r2SCAN gives Mn1 Mo1 P2 Sr1 (space group I-4m2) a net spin moment of 0.63 μB per atom.
r2SCAN gives Ba2 Cu2 Zn15 (space group R-3m) a resistivity × MFP, worst axis of 20.1 ×10⁻¹⁶ Ω m².
r2SCAN predicts that Ag1 Ba1 Ge3 Sr1 (space group Fmmm) has an ε1 at 633 nm of 8.6 and an imaginary part of the dielectric function at 633 nm of 16.
r2SCAN+rVV10 predicts that Bi3 Eu4 (space group I-43d) has a mean Bader effective charge QB of Eu of 1.28 e and a mean Bader effective charge QB of Bi of -1.71 e.
r2SCAN+U shifted to the HSE06 gap predicts that perovskite MnTiO3 has an energy at which direct absorption first reaches 1 per micrometre of 3.00 eV, a calculated excess of the optical onset over the energy gap of 0.11 eV, an energy at which direct absorption first reaches 10 per micrometre of 3.23 eV, a direct absorption coefficient at 589 nm of 0.00 per μm and a theoretical maximum power conversion efficiency of a 0.5 μm thick solar cell from direct absorption of 4.5 %.
r2SCAN+rVV10 gives LaVSe4 (space group P-1) an electron effective mass along a direction 2° from [100] of 1.0 m0, an electron effective mass at 6° from the normal to the ac plane of 3.0 m0 and an electron effective mass me* at 7° from c of 20 m0.
r2SCAN+rVV10 predicts that C20H24N2O6S2 (space group P-1) has a 2p orbital population per N atom (occupied states) of 3.9, a mean energy of the filled nitrogen 2p states measured from the valence band edge of -5.28 eV, a 3p orbital population per S atom (occupied states) of 1.5 and a mean energy of the filled sulfur 3p states measured from the valence band edge of -7.17 eV.
r2SCAN predicts that Ce1 Cr2 I1 O8 (space group Cmmm) has a largest sphere-integrated spin magnetisation of 2.36 Bohr magnetons.
r2SCAN gives NpFe4Al8 (space group I4/mmm) a Fe-site Vzz of -3.45 ×10²¹ V/m² and a Fe quadrupolar asymmetry parameter ηQ of 0.20.
r2SCAN gives Al2AmCmO6 (space group Imm2) a mh* (∥ c) of 1.5 m0, a hole effective mass along the b axis of 3.6 m0 and an effective mass of holes in the a direction of 5.5 m0.
r2SCAN predicts that Ba1 N3 Pu1 Sr1 (space group C2/c) has a density-of-states mass of conduction electrons of 2.9 m0, an electron effective density of states (Nc) at 300 K of 1.3e+20 cm^-3, an energy offset of the next same-spin conduction band of 0.13 eV, a spin splitting between the conduction band edges of 0.67 eV, a mh* of 3.7 m0 and a valence band DOS mass of 4.1 m0.
r2SCAN predicts that Nb5 Ru6 Sn1 (space group Immm) has a cell volume per atom of 15.9 Å³ per atom.